We ran DFT (PBEsol) on perovskite SrHfO3 with 4 Ca for Sr in 8 formula units (one quasi-random cell, stress-free) (remark: not checked against measurements; the perovskite cell's tilts and polarity may come from its cation order) and found that its formation energy relative to 0.5 perovskite SrHfO3 + 0.5 perovskite CaHfO3 is 51.6 meV per formula unit.
When bulk InAs (F-43m) in which 3.12% of the arsenic sites are occupied by selenium (impurity density 5.6×10²⁰ cm⁻³) (neutral dopants in a periodic supercell, lattice constants fixed at the undoped r2SCAN+rVV10 values, without SOC) is calculated with LAK on r2SCAN geometries (remark: the same calculation in HSE06 missed its lab check; the sampled k-points may miss some valleys), the absorption-edge upshift ΔE (undoped host + jellium, same electron concentration n) is 1.282 eV, the optical effective mass of the undoped host with the same number of electrons added in a jellium background is 0.251 m_0 and the Drude plasma frequency of the pristine host with the same electron concentration and a uniform compensating background is 1.75 eV.
When the gas-phase reaction Sn(NMe2)2(OiPr)2 → Sn(NMe2)(OiPr)2 + NMe2 is calculated with CCSD(T)//PBE0-D3(BJ) (remark: not checked against measurements; the program warned about an electronic state), the bond-breaking enthalpy at 298 K is 304.2 kJ mol⁻¹.
When gaseous BMe2I (name: iododimethylborane) is calculated with ωB97M-V//ωB97X-D3(BJ) (remark: not checked against measurements; the ion is at best metastable), the AEA is -0.04 eV and the vertical detachment energy (VDE) of the anion is 0.83 eV.
We ran HSE06 on r2SCAN geometries on an In atom (neighbours O at 2.13, 2.13, 2.17, 2.21 and 2.23 Å; H at 1.87 Å; nearest metal Ga at 3.12 Å; 1.87 Å from the defect) at interstitial H (charge 0; as H on metal; nearest metals Zn at 1.7 Å, In at 1.9 Å, In at 2.8 Å, Zn at 2.9 Å and Zn at 3.0 Å) in a-In–Ga–Zn–O with cation ratio In:Ga:Zn = 3:1:2 (remark: a learned potential made the glass; the structure isn't a minimum in HSE06; this form is never the stable one in HSE06) and found that its atomic s spin population ρs in the PAW sphere is -0.002 electrons, its p-projected spin density integrated over the atomic PAW sphere is 0.012 electrons and its d-orbital spin population in the atom's PAW sphere is 0.021 electrons.
We ran r2SCAN-D4//PBE0-D3(BJ) on the gas-phase reaction MoBr5 + NH3 → MoBr4(NH2) + HBr (remark: not checked against measurements) and found that its heat of reaction at 298 K (ΔH, negative if exothermic) is -0.8 kJ mol⁻¹.
When the band of the symmetric B-H stretch of BH2 bonded to two Si (one mode per cell) at the reacting site after the step B2H6(g) → BH3* + BH3(g) (at the two atoms of one dimer (bare Si and bare Si)) on otherwise H-passivated Si(001)-(2×1) surface (slab model with a cell area of 2.4 nm²) is calculated with r2SCAN+rVV10 (remark: not checked against measurements; this method's intensities are noisy on Si and Ge, and weak ones by twofold or more; the product may have lower forms), the out-of-plane IR intensity per cell is 29 km/mol.
We ran hybrid DFT (HSE06) on oxygen interstitial near the heterointerface of an amorphous HfO2 film on amorphous InGaZn4O7 (3.3 Å into the amorphous InGaZn4O7 from interface 1, bonded to 1 O + 2 Zn at charge 0, bonded to 1 Hf + 3 Zn at charge -2) (remark: one site in one model; includes a wider rearrangement of the stack; the defect moves or rebonds away from this site; not converged with the cell's size; its depth differs with its charge; this method missed its lab check) and found that its Fermi level above the amorphous InGaZn4O7 VBM at which charge states 0 and -2 have equal formation energy is 1.47 eV, its E_CBM(a-InGaZn4O7) − ε(0/-2) is 1.00 eV, its Fermi level above the amorphous HfO2 VBM at which charge states 0 and -2 have equal formation energy is 1.17 eV and its E_CBM(a-HfO2) − ε(0/-2) is 4.39 eV.
When the addition reaction MoOCl4 + BH3 → MoH(BH2O)Cl4 in the gas phase is calculated with transition-state theory with Eckart tunneling on ωB97M-V//ωB97X-D3(BJ) (remark: not checked against measurements; one step's saddle wasn't found in DFT; may be far slower at low pressure), the log10 k at 100 °C (high-pressure limit, k in cm³ molecule⁻¹ s⁻¹) is -15.1, the log10 k at 200 °C (high-pressure limit, k in cm³ molecule⁻¹ s⁻¹) is -14.6, the log10 k at 300 °C (high-pressure limit, k in cm³ molecule⁻¹ s⁻¹) is -14.3 and the log10 k at 400 °C (high-pressure limit, k in cm³ molecule⁻¹ s⁻¹) is -14.0.
We ran RPBE//rev-vdW-DF2 on the reaction Co(iPr-dad)2(g) + Si2Cl6(g) → CoSi(s) + 4 CH3CHCH2(g) + SiCl2(g) + 4 HCN(g) + 4 HCl(g) (iPr-dad: 1,4-diisopropyl-1,4-diazabutadiene) (remark: this method missed its lab check, putting depositions too far uphill) and found that its reaction energy (electronic) is 8.15 eV, its ΔG_rxn (200 °C, each gas at 1 bar) is -1.58 eV, its ΔG_rxn (300 °C, each gas at 1 bar) is -3.37 eV and its ΔG_rxn (400 °C, each gas at 1 bar) is -5.15 eV.
We ran transition-state theory on r2SCAN+rVV10 on the reaction O-H* + InMe3 → O-InMe2* + CH4 (InMe3 = trimethylindium) at a full inhibitor layer of (dimethylamino)trimethylsilane (bound by SiMe3(NMe2) + H* → SiC3H9* + C2H7N; 2.8 per nm²), less one molecule per cell, on amorphous SiO2 with 4.1 OH per nm² (1.45 nm² cell, gas at 10 Pa) (remark: not checked against measurements; one patch of a glass that a learned potential made; the slab has a lower form; with estimated vibrations) and found that its log10(k_des/s⁻¹) of the gaseous product at 250 °C is 12.2 and its log10 of the reactive sticking probability at 250 °C is -5.6.
When an anatase cell of 8 TiO2 units with 1 of its titanium atoms replaced by hafnium ((101) film at +2% biaxial strain, space group P1, the ideal anatase cell's axes, single domain at 0 K and fixed strain) is calculated with r2SCAN+rVV10 with PBEsol's Born charges and ε∞ (remark: this method missed its lab check; the cell is polar, so this may be a frozen ferroelectric's response), the lowest principal static dielectric constant is 27.0, the middle principal value of the diagonalised static permittivity tensor is 58.8 and the largest principal static dielectric constant is 101.
When InGaZnO4 (R3m) with Ta on 25% of the In sites (3.1×10²¹ cm⁻³) (crystal with Ga and Zn in separate layers, periodic array of neutral dopants, at the undoped r2SCAN lattice, no spin-orbit coupling) is calculated with LAK on r2SCAN geometries (remark: the same calculation in HSE06 missed its lab check), the theoretical Eg(doped) − Eg(undoped), taken between host-like band edges is -0.001 eV.
We ran HSE06 ΔSCF on r2SCAN geometries on P on Hf's site in monoclinic HfO2 (space group P21/c) (charge -1, atom: P with 3 O at 1.65 to 1.70 Å, part of the defect) (remark: such values missed their lab check, which had only other elements) and found that its P 2p core-level shift with respect to P_Hf in the +1 charge state is -2.70 eV.
When SiH2Cl2 adsorbed on a free monolayer of WSe2 (coverage 0.66 per nm², intact) is calculated with r2SCAN+rVV10, the net atoms-in-molecules (Bader) charge on the adsorbate is -0.01 e and the change in vacuum level on adsorption is -0.10 eV.
When Pt substituting for Ru at the (112) antiphase boundary in RuAl (space group Pm-3m) (R = 1/2[11-1], after in-plane sliding away from the ideal structure) is calculated with DFT (r2SCAN) (remark: not checked against measurements), the segregation energy at the site closest to the fault plane (negative = bound) is 0.884 eV and the segregation energy at the lowest-energy site near the fault (negative = bound) is 0.369 eV.